Simulation summary

r2SCAN+rVV10 gives the face-centered cubic Au(111)/cubic BeS(100) interface, lattice match 2 (remark: this method failed a lab check: work of separation) a work of separation of 0.951 J/m².
r2SCAN+rVV10 predicts that the hexagonal WC(10-10)/orthorhombic AuSn4(010) interface has a work of separation of 1.95 J/m², a shortest distance across of 2.24 Å and a contact potential of 1.03 eV.
r2SCAN+rVV10 predicts that the cubic AlAs(110)/orthorhombic CuSbS2(001) interface has a work of separation of 0.613 J/m², a shortest distance across of 2.25 Å and an interface dipole of 0.312 eV.
r2SCAN+rVV10 gives the body-centered cubic W(110)/t-ZrO2(100) interface (remark: this method failed a lab check: work of separation) a work of separation of 1.96 J/m².